cobalt ditelluride [#12], (110) facet, 10.0 Å film; DFT (r2SCAN); mean NN distance: 2.463 Å; vertical distance between the film's topmost and bottommost nuclei: 9.633 Å; shortest interatomic distance: 2.374 Å
scheelite strontium tungsten oxide [#88], (101) facet, 9.8 Å film; hybrid DFT (HSE06); mean NN distance: 1.891 Å; vertical distance between the film's topmost and bottommost nuclei: 8.703 Å; shortest interatomic distance: 1.753 Å
potassium iododichloride [#15], (001) facet, 8.7 Å film; hybrid DFT (HSE06); mean NN distance: 2.689 Å; vertical distance between the film's topmost and bottommost nuclei: 6.519 Å; shortest interatomic distance: 2.509 Å
ZnCdMgSe<sub>3</sub> [#156], (11-20) facet, 8.3 Å film; hybrid DFT (HSE06); mean NN distance: 2.486 Å; vertical distance between the film's topmost and bottommost nuclei: 6.917 Å; shortest interatomic distance: 2.401 Å
Mo5Ir4Ni [P4/mmm], (110) surface, 7.7 Å film; DFT (r2SCAN); mean NN distance: 2.598 Å; vertical distance between the film's topmost and bottommost nuclei: 5.675 Å; shortest interatomic distance: 2.437 Å
double perovskite MnCoY<sub>2</sub>O<sub>6</sub>, (010) facet, 5.6 Å film; DFT (r2SCAN); mean NN distance: 1.928 Å; vertical distance between the film's topmost and bottommost nuclei: 4.524 Å; shortest interatomic distance: 1.813 Å
BiIn<sub>3</sub>Au<sub>3</sub>Sb<sub>2</sub> [#156], (11-20) facet, 6.9 Å film; DFT-PBEsol; mean NN distance: 2.761 Å; vertical distance between the film's topmost and bottommost nuclei: 5.383 Å; shortest interatomic distance: 2.668 Å
Ti<sub>2</sub>Te [#12], (100) facet, 14.1 Å film; DFT (r2SCAN); mean NN distance: 2.752 Å; vertical distance between the film's topmost and bottommost nuclei: 12.23 Å; shortest interatomic distance: 2.687 Å
AcZn2VN4 [I-42m], (100) surface, 13.4 Å film; hybrid DFT (HSE06); mean NN distance: 1.950 Å; vertical distance between the film's topmost and bottommost nuclei: 12.67 Å; shortest interatomic distance: 1.772 Å
ZnLiKTe<sub>2</sub> [#12], (100) facet, 12.0 Å film; DFT-PBEsol; mean NN distance: 2.796 Å; vertical distance between the film's topmost and bottommost nuclei: 10.38 Å; shortest interatomic distance: 2.564 Å
KNa2CrO4 [I-42m], (100) surface, 5.7 Å film; DFT (r2SCAN); mean NN distance: 1.932 Å; vertical distance between the film's topmost and bottommost nuclei: 4.659 Å; shortest interatomic distance: 1.659 Å
Al<sub>2</sub>NiTi, (001) film, about 12 Å thick (on the ordered crystal's own axes), with Ge for the outermost Al; DFT-PBEsol; mean NN distance: 2.398 Å; distance between the outermost atomic planes: 11.72 Å; first-neighbor distance from a substitutional site to the film's host atoms: 2.422 Å
Ni8P [I4/mmm], (100) surface, 10.9 Å film; DFT-PBEsol; mean NN distance: 2.367 Å; vertical distance between the film's topmost and bottommost nuclei: 9.518 Å; shortest interatomic distance: 2.329 Å
Nb<sub>2</sub>Hf<sub>2</sub>CN<sub>2</sub> [#44], (010) facet, 11.2 Å film; DFT (r2SCAN); mean NN distance: 2.166 Å; vertical distance between the film's topmost and bottommost nuclei: 9.269 Å; shortest interatomic distance: 2.086 Å
Sn<sub>2</sub>Pb<sub>3</sub>SeTe<sub>4</sub> [#139], (110) facet, 6.3 Å film; hybrid DFT (HSE06); mean NN distance: 2.908 Å; vertical distance between the film's topmost and bottommost nuclei: 3.314 Å; shortest interatomic distance: 2.772 Å
Al<sub>3</sub>CuRh<sub>2</sub> [#123], (101) facet, 11.2 Å film; DFT (r2SCAN); mean NN distance: 2.518 Å; vertical distance between the film's topmost and bottommost nuclei: 10.21 Å; shortest interatomic distance: 2.456 Å
MoZnN<sub>2</sub> [#194], (11-20) facet, 5.8 Å film; DFT (r2SCAN); mean NN distance: 1.912 Å; vertical distance between the film's topmost and bottommost nuclei: 4.606 Å; shortest interatomic distance: 1.856 Å
Al<sub>2</sub>MoTi [#44], (010) facet, 10.5 Å film; DFT (r2SCAN); mean NN distance: 2.668 Å; vertical distance between the film's topmost and bottommost nuclei: 8.611 Å; shortest interatomic distance: 2.583 Å
AlAgPdHf [#216], (110) facet, 6.8 Å film; DFT (r2SCAN); mean NN distance: 2.650 Å; vertical distance between the film's topmost and bottommost nuclei: 5.345 Å; shortest interatomic distance: 2.578 Å
Sn<sub>2</sub>ZnSr [#11], (010) facet, 11.3 Å film; DFT (r2SCAN); mean NN distance: 2.892 Å; vertical distance between the film's topmost and bottommost nuclei: 9.772 Å; shortest interatomic distance: 2.618 Å
NbFr<sub>2</sub>SeBr<sub>5</sub> [#107], (100) facet, 3.8 Å film; hybrid DFT (HSE06); mean NN distance: 2.786 Å; vertical distance between the film's topmost and bottommost nuclei: 3.644 Å; shortest interatomic distance: 2.304 Å
AgPdF<sub>4</sub> [#14], (001) facet, 8.4 Å film; DFT (r2SCAN); mean NN distance: 1.998 Å; vertical distance between the film's topmost and bottommost nuclei: 7.141 Å; shortest interatomic distance: 1.934 Å
AuIn2SnBi [P3m1], (11-20) surface, 4.5 Å film; DFT (r2SCAN); mean NN distance: 2.888 Å; vertical distance between the film's topmost and bottommost nuclei: 3.394 Å; shortest interatomic distance: 2.744 Å
NiPt<sub>2</sub>CoFe<sub>2</sub> [#99], (110) facet, 5.6 Å film; DFT (r2SCAN); mean NN distance: 2.518 Å; vertical distance between the film's topmost and bottommost nuclei: 3.845 Å; shortest interatomic distance: 2.366 Å